{"compound": "perovskite potassium magnesium trifluoride", "space_group": "Pm3̄m, cubic", "system": "point defect S_F, in the growth environment that most promotes this defect", "method": "r²SCAN with HSE06 band edges", "remark": "further charges may be stable", "ΔH_f (E_F = E_VBM + E_g/2) [eV]": 3.32}
{"compound": "ordered Mg₀.₂₅Cd₀.₂₅Zn₀.₅Te", "space_group": "I4̄2m, tetragonal", "system": "point defect F_Te, in the growth environment that most promotes this defect", "method": "r²SCAN+rVV10 with HSE06 band edges", "ΔH_f (E_F = E_VBM + E_g/2) [eV]": 2.21}
{"compound": "AgBi₃O₁₀P₂", "space_group": "P1, triclinic", "system": "point defect Ag_Bi, Wyckoff 1a, (x, y, z) = (0.18, 0.59, 0.07), μ_i fixed by the compound's decomposition products", "method": "r²SCAN with HSE06 band edges", "remark": "further charges may be stable", "ΔH_f (E_F = E_VBM + E_g/2) [eV]": -0.22}
{"compound": "AgAcCaTe₃", "space_group": "P2₁/m, monoclinic", "system": "point defect Zr_Ac, in the growth environment that most promotes this defect", "method": "r²SCAN+rVV10 with HSE06 band edges", "ΔH_f (E_F = E_VBM + E_g/2) [eV]": 1.46}
{"compound": "stannite InZn₂CuSe₄", "system": "point defect Cu_Zn, in the growth environment that most promotes this defect", "method": "r²SCAN with HSE06 band edges", "ΔH_f (E_F = E_VBM + E_g/2) [eV]": 0.15}
{"compound": "PbNa₂I₄", "space_group": "Cmmm, orthorhombic", "system": "point defect Mg_Na, in the growth environment that most promotes this defect", "method": "r²SCAN+rVV10 with HSE06 band edges", "remark": "further charges may be stable", "ΔH_f (E_F = E_VBM + E_g/2) [eV]": 0.49}
{"compound": "C₁₅H₁₀Cl₂O", "space_group": "P1̄, triclinic", "system": "point defect V_C, Wyckoff 2i, x = 0.42, y = 0.48, z = 0.32, at equilibrium with the decomposition phases", "method": "r²SCAN+rVV10 with HSE06 band edges", "ΔH_f (E_F = E_VBM + E_g/2) [eV]": 0.73}
{"compound": "NbLaNaKO₅", "space_group": "P4/nmm, tetragonal", "system": "point defect Zr_La, in the growth environment that most promotes this defect", "method": "r²SCAN with HSE06 band edges", "remark": "further charges may be stable", "ΔH_f (E_F = E_VBM + E_g/2) [eV]": 0.26}